DFT results

Crystal  Space group  System  Functional  Remark  Result
Pd3Zn(0001)  P6_3/mmc, No. 194  9.0 Å slab  DFT-PBE  -  mean distance to the nearest neighbour 2.720 Å; distance between the film's outermost nuclei 6.760 Å; shortest distance between two atoms 2.707 Å
ordered Cs0.5Rb0.5O(1 0 0)  Imm2, No. 44  4.2 Å slab  DFT-PBEsol  -  mean distance to the nearest neighbour 2.081 Å; distance between the film's outermost nuclei 2.657 Å; shortest distance between two atoms 1.502 Å
anatase-type ZrO2(0 0 1)  I4_1/amd, No. 141  13.5 Å slab  DFT-PBE  -  mean distance to the nearest neighbour 2.078 Å; distance between the film's outermost nuclei 11.73 Å; shortest distance between two atoms 2.072 Å
Ti2Mo2TeSe7  -  sheet  DFT-PBE  -  mean distance to the nearest neighbour 2.559 Å; height between the outermost atoms 3.584 Å; lattice constant a 6.766 Å; lattice constant b 11.99 Å; mean distance from Se to its 3 nearest neighbours 2.562 Å; mean distance from Te to its 3 nearest neighbours 2.792 Å
zincblende HgSe(1 1 0)  F-43m, No. 216  19.9 Å slab  DFT-PBE  -  mean distance to the nearest neighbour 2.668 Å; distance between the film's outermost nuclei 18.09 Å; shortest distance between two atoms 2.633 Å
InGaNAs(11-20)  P3m1, No. 156  5.6 Å slab  DFT-PBE  -  mean distance to the nearest neighbour 2.170 Å; distance between the film's outermost nuclei 4.789 Å; shortest distance between two atoms 1.914 Å
yellow TlI  -  sheet, 4-layer  rev-vdW-DF2  -  mean distance to the nearest neighbour 3.331 Å; height between the outermost atoms 23.11 Å; mean spacing of the layers 6.503 Å
ordered In0.5Ga0.5Sb(11-20)  P3m1, No. 156  8.9 Å slab  DFT-PBEsol  -  mean distance to the nearest neighbour 2.679 Å; distance between the film's outermost nuclei 7.522 Å; shortest distance between two atoms 2.614 Å
PdAu2(0 0 1)  Cmcm, No. 63  6.2 Å slab  DFT-PBE  -  mean distance to the nearest neighbour 2.853 Å; distance between the film's outermost nuclei 4.099 Å; shortest distance between two atoms 2.840 Å
SnO2(0001)  P3_221, No. 154  6.3 Å slab  DFT-PBEsol  -  mean distance to the nearest neighbour 1.974 Å; distance between the film's outermost nuclei 3.143 Å; shortest distance between two atoms 1.924 Å
α-quartz SiO2  P3221  (0001) surface, 9.1 Å film  DFT-PBEsol  -  mean distance to the nearest neighbour 1.593 Å; distance between the film's outermost nuclei 8.160 Å; shortest distance between two atoms 1.521 Å
InGaAlN3  Cm  (010) surface, 9.8 Å film  DFT-PBEsol  -  mean distance to the nearest neighbour 1.911 Å; distance between the film's outermost nuclei 8.243 Å; shortest distance between two atoms 1.806 Å
ordered GeTe0.75Se0.25  -  sheet  DFT-PBE  -  mean distance to the nearest neighbour 2.662 Å; height between the outermost atoms 3.079 Å; lattice constant a 8.393 Å; lattice constant b 8.720 Å; mean distance from Se to its 3 nearest neighbours 2.604 Å; mean distance from Te to its 3 nearest neighbours 2.844 Å
NiAs-type PtSb(11-20)  -  4.2 Å slab  DFT-PBE  -  mean distance to the nearest neighbour 2.661 Å; distance between the film's outermost nuclei 2.695 Å; shortest distance between two atoms 2.661 Å
Bi2O2Se  I4/mmm  (101) surface, 11.1 Å film  DFT-r2SCAN  -  mean distance to the nearest neighbour 2.342 Å; distance between the film's outermost nuclei 9.699 Å; shortest distance between two atoms 2.147 Å
Ca2N(11-20)  R-3m, No. 166  9.0 Å slab  DFT-PBE  -  mean distance to the nearest neighbour 2.288 Å; distance between the film's outermost nuclei 7.146 Å; shortest distance between two atoms 2.203 Å
Mn2PtNi(1 1 0)  Pmmm, No. 47  8.3 Å slab  DFT (LDA)  doubtful  mean distance to the nearest neighbour 2.269 Å; distance between the film's outermost nuclei 6.270 Å; shortest distance between two atoms 2.090 Å
ordered Ba0.5Sr0.5Mg(0 1 0)  Cm, No. 8  4.1 Å slab  DFT-PBE  -  mean distance to the nearest neighbour 3.427 Å; distance between the film's outermost nuclei 3.195 Å; shortest distance between two atoms 3.200 Å
FeNi(11-20)  P-6m2, No. 187  5.0 Å slab  DFT-PBE  -  mean distance to the nearest neighbour 2.427 Å; distance between the film's outermost nuclei 3.662 Å; shortest distance between two atoms 2.419 Å
LiRuGa2(1 1 0)  Fm-3m, No. 225  6.4 Å slab  DFT-PBE  -  mean distance to the nearest neighbour 2.589 Å; distance between the film's outermost nuclei 4.614 Å; shortest distance between two atoms 2.543 Å
RuNiGeSi(0 0 1)  P2_1, No. 4  4.8 Å slab  DFT-PBE  -  mean distance to the nearest neighbour 2.333 Å; distance between the film's outermost nuclei 3.746 Å; shortest distance between two atoms 2.265 Å
MnP-type NiSi(1 0 0)  Pnma, No. 62  10.4 Å slab  DFT-PBE  -  mean distance to the nearest neighbour 2.283 Å; distance between the film's outermost nuclei 9.451 Å; shortest distance between two atoms 2.243 Å
ordered Sn0.75Si0.25(1 1 0)  I-42d, No. 122  11.2 Å slab  DFT-PBEsol  -  mean distance to the nearest neighbour 2.728 Å; distance between the film's outermost nuclei 9.367 Å; shortest distance between two atoms 2.688 Å
Pt2GeSi  Pmn21  (100) surface, 5.4 Å film  DFT-PBEsol  -  mean distance to the nearest neighbour 2.406 Å; distance between the film's outermost nuclei 3.807 Å; shortest distance between two atoms 2.364 Å
In2NP(11-20)  P3m1, No. 156  7.6 Å slab  DFT-PBEsol  -  mean distance to the nearest neighbour 2.201 Å; distance between the film's outermost nuclei 6.899 Å; shortest distance between two atoms 2.057 Å
PbSnO3(1 1 0)  Cmcm, No. 63  9.3 Å slab  DFT-r2SCAN  -  mean distance to the nearest neighbour 2.090 Å; distance between the film's outermost nuclei 8.083 Å; shortest distance between two atoms 1.958 Å
InP(1 1 0)  -  12.5 Å slab  DFT-PBEsol  -  mean distance to the nearest neighbour 2.526 Å; distance between the film's outermost nuclei 10.87 Å; shortest distance between two atoms 2.511 Å
Bi2Te3-type In2Te3  R-3m, No. 166  sheet, 1-layer slab  PBE+D3(BJ)  -  mean distance to the nearest neighbour 2.931 Å; height between the outermost atoms 7.062 Å; lattice constant a 4.208 Å
Ni6SiSe2  I4mm  (100) surface, 5.3 Å film  DFT-PBEsol  -  mean distance to the nearest neighbour 2.309 Å; distance between the film's outermost nuclei 4.199 Å; shortest distance between two atoms 2.256 Å
CoFe(11-20)  P-6m2, No. 187  3.6 Å slab  DFT-PBEsol  -  mean distance to the nearest neighbour 2.355 Å; distance between the film's outermost nuclei 2.520 Å; shortest distance between two atoms 2.343 Å
ordered MoSe1.5S0.5  -  sheet  DFT (LDA)  -  mean distance to the nearest neighbour 2.435 Å; height between the outermost atoms 3.360 Å; lattice constant a 3.209 Å; lattice constant b 5.553 Å; mean distance from S to its 3 nearest neighbours 2.376 Å; mean distance from Se to its 3 nearest neighbours 2.498 Å
KBrF6(11-20)  R-3, No. 148  11.3 Å slab  DFT-PBEsol  -  mean distance to the nearest neighbour 1.999 Å; distance between the film's outermost nuclei 10.66 Å; shortest distance between two atoms 1.849 Å